First-principles data

- barium zinc iridium oxide Ba$_{4}$ZnIr$_{2}$O$_{10}$ (Cmc2$_{1}$, #36): r2SCAN meta-GGA density 7.47 g/cm³
- Ag1 F2 O2 P1 (C2/c, #15): r2SCAN meta-GGA density 3.68 g/cm³
- intermetallic Hf$_{6}$Ir$_{7}$Al$_{16}$ (Fm$\bar{3}$m, #225): r2SCAN meta-GGA density 10.3 g/cm³
- intermetallic MgNi$_{2}$Pt$_{9}$ (P4/mmm, #123): r2SCAN meta-GGA density 18 g/cm³
- Sr₂FeMoO₆ (strontium ferromolybdate) (No. 12): r²SCAN+U density 5.71 g/cm³ [observed: Sr2FeMoO6 (double perovskite, P4/mmm): density = 5714 kg/m³]
- iron titanium oxide Fe$_{4}$Ti$_{2}$O$_{9}$ (Cc, #9): r²SCAN+U density 4.92 g/cm³
- lithium cobalt phosphate (LiCoPO$_{4}$) (C2/c, #15): r²SCAN+U density 3.89 g/cm³
- CaMg(AsO4)F (C2/c): r2SCAN meta-GGA (remark: elastically unstable) density 3.80 g/cm³ [observed: density = 3.77 g/cm³ (tilasite, single crystal)]